DFT results

optB86b-vdW on r2SCAN geometries predicts that vacancy-mediated migration of aluminum in RuSi (ruthenium monosilicide) in #221 (substituting for Ru, as a complex with a vacant Ru site) (remark: not checked against measurements; may not be converged with the cell's size) has a solute–vacancy binding enthalpy at 0 K (positive when the pair is bound) of 0.22 eV.
PBEsol on r2SCAN geometries predicts that vacancy-mediated migration of rhenium in AlSc in #221 (Re substituting for Sc together with an Sc vacancy as the initial state, whose lowest-energy solute-vacancy complex places Re on an Al site) (remark: not checked against measurements; the host rearranges differently round the pair and the lone vacancy) has a solute–vacancy binding enthalpy at 0 K (positive when the pair is bound) of 0.94 eV.
PBEsol on r2SCAN geometries predicts that vacancy-mediated migration of titanium in Al3Ru2 in #139 (substituting for Al, as a complex with a vacant Al site) (remark: not checked against measurements; a lower, disordered structure isn't counted) has a solute–vacancy binding enthalpy at 0 K (positive when the pair is bound) of -0.01 eV.
DFT-r2SCAN gives Pd migration by the vacancy mechanism in OsAl in Pm-3m (on Al's site, paired with a vacancy of Al) (remark: not checked against measurements; a lower, disordered structure isn't counted; in the lowest pair an atom of Os has filled the Al vacancy and left its own site empty) a solute–vacancy binding enthalpy at 0 K (positive when the pair is bound) of 0.45 eV.
PBEsol on r2SCAN geometries gives vacancy-mediated migration of gallium in AlMo3 in #223 (Ga substituting for Mo together with an Mo vacancy as the initial state, whose lowest-energy solute-vacancy complex places Ga on an Al site) (remark: not checked against measurements; the host rearranges differently round the pair and the lone vacancy) a solute–vacancy binding enthalpy at 0 K (positive when the pair is bound) of 1.14 eV.
RPBE on r2SCAN geometries predicts that vacancy-mediated migration of cobalt in Ni3Si (trinickel silicide) in #221 (substituting for Ni, as a complex with a vacant Ni site) (remark: not checked against measurements) has a solute–vacancy binding enthalpy at 0 K (positive when the pair is bound) of 0.03 eV.
PBEsol on r2SCAN geometries gives La migration by the vacancy mechanism in NiSi in Pnma (on Si's site, paired with a vacancy of Si, axes b < a < c) (remark: not checked against measurements; may not be converged with the cell's size; the host rearranges differently round the pair and the lone vacancy) a solute–vacancy binding enthalpy at 0 K (positive when the pair is bound) of 2.05 eV.
optB86b-vdW on r2SCAN geometries gives Li migration by the vacancy mechanism in IrO2 in P42/mnm (on Ir's site, paired with a vacancy of Ir) (remark: not checked against measurements; a structure wasn't relaxed in its final electronic state) a solute–vacancy binding enthalpy at 0 K (positive when the pair is bound) of 0.02 eV.
DFT-r2SCAN predicts that vacancy-mediated migration of tin in AlNTi2 in #194 (substituting for Al, as a complex with a vacant Al site) (remark: not checked against measurements) has a solute–vacancy binding enthalpy at 0 K (positive when the pair is bound) of 0.28 eV.
optB86b-vdW on r2SCAN geometries gives vacancy-mediated migration of chromium in MoC (molybdenum monocarbide) in #187 (substituting for Mo, as a complex with a vacant Mo site) (remark: not checked against measurements) a solute–vacancy binding enthalpy at 0 K (positive when the pair is bound) of 0.06 eV.
optB86b-vdW on r2SCAN geometries predicts that vacancy-mediated migration of chromium in RuAl (ruthenium aluminide) in #221 (substituting for Al, as a complex with a vacant Al site) (remark: not checked against measurements; the vacancy wasn't relaxed in its final electronic state; in the lowest pair an atom of Ru has filled the Al vacancy and left its own site empty) has a solute–vacancy binding enthalpy at 0 K (positive when the pair is bound) of 0.00 eV.
DFT-r2SCAN gives vacancy-mediated migration of rhodium in MoP (molybdenum phosphide) in #187 (substituting for Mo, as a complex with a vacant Mo site) (remark: not checked against measurements) a solute–vacancy binding enthalpy at 0 K (positive when the pair is bound) of 0.26 eV.
RPBE on r2SCAN geometries predicts that Pd migration by the vacancy mechanism in W2C in P-31m (on W's site, paired with a vacancy of W) (remark: not checked against measurements) has a solute–vacancy binding enthalpy at 0 K (positive when the pair is bound) of 0.25 eV.
DFT-r2SCAN predicts that vacancy-mediated migration of yttrium in AlIr in #221 (substituting for Al, as a complex with a vacant Al site) (remark: not checked against measurements; the ideal crystal is unstable in this method) has a solute–vacancy binding enthalpy at 0 K (positive when the pair is bound) of 0.05 eV.
RPBE on r2SCAN geometries gives Hf migration by the vacancy mechanism in V2AlC in P63/mmc (on Al's site, paired with a vacancy of Al) (remark: not checked against measurements) a solute–vacancy binding enthalpy at 0 K (positive when the pair is bound) of 0.02 eV.
PBEsol on r2SCAN geometries gives vacancy-mediated migration of silicon in AuAl2 (purple plague) in #225 (substituting for Al, as a complex with a vacant Al site) (remark: not checked against measurements) a solute–vacancy binding enthalpy at 0 K (positive when the pair is bound) of 0.21 eV.
PBEsol on r2SCAN geometries predicts that vacancy-mediated migration of tin in Pd2Si (palladium silicide) in #189 (substituting for Pd, as a complex with a vacant Pd site) (remark: not checked against measurements; the host rearranges differently round the pair and the lone vacancy) has a solute–vacancy binding enthalpy at 0 K (positive when the pair is bound) of 0.38 eV.
optB86b-vdW on r2SCAN geometries gives vacancy-mediated migration of osmium in ZrC (zirconium carbide) in #225 (substituting for C, as a complex with a vacant C site) (remark: not checked against measurements) a solute–vacancy binding enthalpy at 0 K (positive when the pair is bound) of 0.62 eV.
DFT-r2SCAN predicts that vacancy-mediated migration of beryllium in Al3Ni2 in #164 (substituting for Ni, as a complex with a vacant Ni site) (remark: not checked against measurements) has a solute–vacancy binding enthalpy at 0 K (positive when the pair is bound) of 0.05 eV.
optB86b-vdW on r2SCAN geometries gives vacancy-mediated migration of chromium in ZrSi2 (zirconium disilicide) in #63 (on Zr's site, paired with a Zr vacancy, axes c < a < b) (remark: not checked against measurements; may not be converged with the cell's size) a solute–vacancy binding enthalpy at 0 K (positive when the pair is bound) of 0.19 eV.
PBEsol on r2SCAN geometries predicts that Ge migration by the vacancy mechanism in NbAl3 in I4/mmm (on Al's site, paired with a vacancy of Al) (remark: not checked against measurements) has a solute–vacancy binding enthalpy at 0 K (positive when the pair is bound) of 0.36 eV.
RPBE on r2SCAN geometries predicts that vacancy-mediated migration of calcium in HfC (hafnium carbide) in #225 (substituting for Hf, as a complex with a vacant Hf site) (remark: not checked against measurements) has a solute–vacancy binding enthalpy at 0 K (positive when the pair is bound) of 1.52 eV.
optB86b-vdW on r2SCAN geometries predicts that vacancy-mediated migration of aluminum in NiSi2 (nickel disilicide) in #225 (substituting for Si, as a complex with a vacant Si site) (remark: not checked against measurements) has a solute–vacancy binding enthalpy at 0 K (positive when the pair is bound) of -0.08 eV.
optB86b-vdW on r2SCAN geometries gives vacancy-mediated migration of germanium in TiSi2 (titanium disilicide) in #63 (replacing silicon, paired with a silicon vacancy, with a < c < b) (remark: not checked against measurements) a solute–vacancy binding enthalpy at 0 K (positive when the pair is bound) of 0.22 eV.
optB86b-vdW on r2SCAN geometries predicts that vacancy-mediated migration of calcium in TaSi2 (tantalum disilicide) in #180 (substituting for Si, as a complex with a vacant Si site) (remark: not checked against measurements) has a solute–vacancy binding enthalpy at 0 K (positive when the pair is bound) of 1.32 eV.
RPBE on r2SCAN geometries gives vacancy-mediated migration of beryllium in RuTi in #221 (substituting for Ti, as a complex with a vacant Ti site) (remark: not checked against measurements; may not be converged with the cell's size) a solute–vacancy binding enthalpy at 0 K (positive when the pair is bound) of -0.30 eV.
optB86b-vdW on r2SCAN geometries predicts that vacancy-mediated migration of scandium in MoSi2 (molybdenum disilicide) in #139 (substituting for Mo, as a complex with a vacant Mo site) (remark: not checked against measurements; may not be converged with the cell's size) has a solute–vacancy binding enthalpy at 0 K (positive when the pair is bound) of 0.16 eV.
optB86b-vdW on r2SCAN geometries predicts that vacancy-mediated migration of osmium in WC (tungsten carbide) in #187 (substituting for W, as a complex with a vacant W site) (remark: not checked against measurements) has a solute–vacancy binding enthalpy at 0 K (positive when the pair is bound) of 0.39 eV.
optB86b-vdW on r2SCAN geometries gives Nb migration by the vacancy mechanism in NiAl in Pm-3m (on Ni's site, paired with a vacancy of Ni) (remark: not checked against measurements) a solute–vacancy binding enthalpy at 0 K (positive when the pair is bound) of 0.16 eV.
PBEsol on r2SCAN geometries gives vacancy-mediated migration of tin in Ti3SiC2 (titanium silicon carbide) in #194 (substituting for Si, as a complex with a vacant Si site) (remark: not checked against measurements) a solute–vacancy binding enthalpy at 0 K (positive when the pair is bound) of 0.02 eV.
PBEsol on r2SCAN geometries gives vacancy-mediated migration of copper in Ni2Si (dinickel silicide) in #62 (substitutional on the Ni site, paired with a Ni vacancy, b < a < c setting) (remark: not checked against measurements) a solute–vacancy binding enthalpy at 0 K (positive when the pair is bound) of 0.08 eV.
PBEsol on r2SCAN geometries predicts that vacancy-mediated migration of hafnium in Ti5Si3 (pentatitanium trisilicide) in #193 (substituting for Ti, as a complex with a vacant Ti site) (remark: not checked against measurements; a structure wasn't relaxed in its final electronic state) has a solute–vacancy binding enthalpy at 0 K (positive when the pair is bound) of 0.02 eV.